First-principles data

an extra Ni atom in densified amorphous SiO2, charge +1, mean over cells
functional: r²SCAN
remark: not checked against measurements; the glass is a bond-switching model
barrier to migrate 10 Å from its lowest site: 0.75 eV

the fourth transition state in the aqueous oxidation of the Si-H bond of SiF3-H by H2O2 with F⁻, 3 further explicit waters, etchant at 1 mol/L, its parts already together, multistep oxidation; at this point: Si-F forms and H transfer
functional: ωB97M-V/SMD//B3LYP-D4
Si-H Wiberg bond order (bond to the leaving group): 0.79
intrinsic atomic orbital charge on the central Si: 1.74 e
intrinsic atomic orbital charge on the leaving H: -0.29 e
Si-F Wiberg bond order (forming bond): 0.19

Co atom dissolved interstitially in amorphous Hf$_2$Si$_2$O$_5$N$_2$, charge state q = +2, electron chemical potential at midgap, average over the cells' most stable sites
functional: HSE06 on r2SCAN geometries
remark: not checked against measurements; a learned potential made the glass
solution energy (against a free Co atom): -3.08 eV

Pt(111)-(2×2) with 0.25 ML of O in fcc sites, C atom (in C8H10O2Ru; bonded to 3 H and C; one of 2 alike) of the adsorbed product of the step Ru(dmbd)(CO)3 → Ru(dmbd)(CO)2* + CO* (dmbd = 2,3-dimethylbutadiene), areal coverage of 0.94 per square nanometer
functional: r2SCAN on r2SCAN+rVV10 geometries
remark: the program warned about the relaxation's electronic state; the product may have lower forms
Bader charge of C (ground state): 0.00 e
Bader charge of C (with the core hole, counting its charge): -1.11 e
adsorbate's gain of Bader electrons with the core hole (which overstates the charge transfer): 0.59
range of the initial-state C 1s shifts over the like atoms (highest less lowest): 0.13 eV